DFT-r2SCAN run on Lu₃Si₅/AlAs(001) finished: interface energy = 0.31 J/m²
r²SCAN+rVV10 run on P-6m2 WC(10-10) on Pn-3m SiC2N4(100) finished: shortest distance across = 1.45 Å, interface dipole = -2.28 eV
r²SCAN+rVV10 run on TiAl(101) on IrO2(100) (rutile structure) finished: spacing = 0.59 Å
r²SCAN+rVV10 run on hexagonal CdSe(10-10)/cubic SrSe(100) interface finished: work of separation = 0.45 J/m², shortest distance across = 2.74 Å, interface dipole = 1.53 eV
r²SCAN+rVV10 run on cubic LaAlO₃(110)/bixbyite Lu₂O₃(110) interface finished: work of separation = 1.80 J/m², shortest distance across = 2.16 Å, interface dipole = 1.58 eV
r²SCAN+rVV10 run on Cc Cu2SiSe3(010) on P21/m ZrSe3(001) finished: work of separation = 0.22 J/m², shortest distance across = 2.77 Å, interface dipole = -0.13 eV
DFT-r2SCAN run on amorphous Al₀.₆Zr₀.₄O₁.₄₆N₀.₁₆ on GaN (remark: a learned potential made the glass) finished: insulator density = 4.093 g/cm³, insulator's optical permittivity = 3.715
r²SCAN+rVV10 run on CsCl-type HoRh(110)/cubic PbSe(100) interface (remark: this method failed a lab check: work of separation) finished: work of separation = 1.60 J/m²
HSE06 with spin–orbit coupling run on Cd0.0625Mg0.9375S/MgS0.8125Se0.1875 on GaAs(001) finished: electron barrier from the first layer into the second = 0.080 eV, hole barrier from the first layer into the second = -0.262 eV, calculated first layer's gap = 4.288 eV, calculated second layer's gap = 4.106 eV
r²SCAN+rVV10 with HSE06 band edges run on film of H-phase Ti₂AlN(0001) on orthorhombic AlInN₂(100) [wurtzite (11-20)] (remark: this method failed a lab check: a barrier's change between two metals on one substrate) finished: electron barrier = 0.22 eV, hole barrier = 2.30 eV
r²SCAN+rVV10 run on cubic TbHg(100)/tetragonal Cu₂ZnGeS₄(001) interface finished: shortest distance across = 2.66 Å, interface dipole = -1.48 eV
DFT-r2SCAN run on amorphous Si₀.₆Dy₀.₄O₁.₅₄N₀.₁₇ on GaN (remark: a learned potential made the glass) finished: insulator density = 4.846 g/cm³, insulator's optical permittivity = 2.960
r²SCAN+rVV10 run on L12 VRh₃(100)/orthorhombic MgGeN₂(010) interface (remark: this method failed a lab check: work of separation) finished: work of separation = 3.61 J/m²
DFT-r2SCAN run on N in place of Si at the interface of NiSi(010) on Si(001), 1.69×10¹⁴ per cm² (remark: another sort of site lies lower; a nearly equal site gives another shift; a lone dopant may differ; an idealized interface; this method failed its lab check) finished: energy relative to the main interface site (in place of Si, in the interior of Si) = 1.93 eV, energy relative to the main interface site (as an interstitial, in the interior of Si) = 1.72 eV, energy relative to the main interface site (in place of Si, in the seventh atomic layer of Si) = 1.90 eV, energy relative to the main interface site (in place of Si, in the third atomic layer of Si) = 1.42 eV, energy relative to the main interface site (in place of Si, in the first atomic layer of Si) = 0.02 eV, energy relative to the main interface site (as an interstitial, in the interface) = -0.34 eV
DFT-r2SCAN run on crystalline Hf₃Ta on amorphous ZrO₂, with 4.5 O/nm² at the interface (remark: a learned potential made the glass) finished: work function of the parted electrode = 3.968 eV, unrelaxed work of separation = 3.390 J/m²
r²SCAN+rVV10 with HSE06 band edges run on monoclinic Nb₂O₅(001)/orthorhombic CaNb₂O₄(011) heterointerface finished: valence offset (film less substrate) = -3.12 eV, conduction offset (film less substrate) = -1.11 eV
r²SCAN+rVV10 with HSE06 band edges run on L-Mg₂NF(001)/cubic RuTe₂(100) heterointerface finished: valence offset (film less substrate) = 0.18 eV, conduction offset (film less substrate) = 3.15 eV
DFT-r2SCAN run on crystalline NbTiC2 on amorphous HfO2 with 4.5 O/nm² between them (remark: a learned potential made the glass) finished: work function of the parted electrode = 5.059 eV
r²SCAN+rVV10 run on tetragonal AlInAs₂(100) [zincblende (110)]/tetragonal MgF₂(110) interface finished: work of separation = 0.45 J/m², shortest distance across = 1.87 Å, interface dipole = 0.41 eV
r²SCAN+rVV10 run on tetragonal TiAlN₂(001) [rock salt (100)]/rhombohedral NaHF₂(11-20) interface finished: shortest distance across = 1.02 Å, interface dipole = 1.33 eV
r²SCAN+rVV10 run on interface between Au(111) and lithium niobate-type LiTaO₃(11−20) finished: spacing = 2.24 Å
r²SCAN+rVV10 run on P42/mnm TaO2(110) on Pm-3m LuMg(110) finished: work of separation = 2.59 J/m², shortest distance across = 2.01 Å, contact potential = 0.46 eV
r²SCAN+rVV10 run on D03 LaMg₃(100)/tetragonal LaOF(100) interface (remark: this method failed a lab check: work of separation) finished: work of separation = 0.86 J/m²
DFT-HSE06 run on B3 BeTe(100)/chalcopyrite MgGeP₂(001) heterointerface, lattice match 2 (remark: not checked against measurements) finished: valence offset (film less substrate) = 0.77 eV, conduction offset (film less substrate) = 1.06 eV
r²SCAN+rVV10 with HSE06 band edges run on film of L12 ThRh₃(110) on cubic C(110) (remark: this method failed a lab check: a barrier's change between two metals on one substrate) finished: electron barrier = 4.32 eV, hole barrier = 0.98 eV
r²SCAN+rVV10 with HSE06 band edges run on W(100)–ML SnSe₂ interface (remark: the sheet didn't stay whole; this method failed a lab check: a barrier's change between two contacts, against spectra) finished: electron barrier = 0.27 eV, hole barrier = 1.165 eV
r²SCAN+rVV10 with HSE06 band edges run on V(100)–ML MoS₂ interface (remark: the sheet didn't stay whole; this method failed a lab check: a barrier's change between two contacts, against spectra) finished: electron barrier = 1.274 eV, hole barrier = 0.804 eV
DFT-r2SCAN run on amorphous In0.6Ti0.4O1.7 on GaN (remark: a learned potential made the glass) finished: insulator density = 5.339 g/cm³, insulator's optical permittivity = 4.363
r²SCAN+rVV10 with HSE06 band edges run on In2Se3-tet/GeSe heterobilayer finished: electron barrier from the lower sheet into the upper = -0.826 eV
r²SCAN+rVV10 with HSE06 band edges run on cubic TiPtSn(110)/monoclinic Ga₄GeO₈(001) heterointerface finished: valence offset (film less substrate) = 3.27 eV, conduction offset (film less substrate) = 0.22 eV
r²SCAN+rVV10 with HSE06 band edges run on interface between Ru(0001) and TiO₂(110) (brookite type) finished: electron barrier = 0.56 eV; vs measured: Ru on TiO2 (rutile): Schottky barrier for electrons 0.1 eV (n-type, in air)
r²SCAN+rVV10 run on B3 BeTe(110)/orthorhombic CaSc₂O₄(001) interface finished: work of separation = 0.80 J/m², shortest distance across = 1.50 Å, interface dipole = 1.52 eV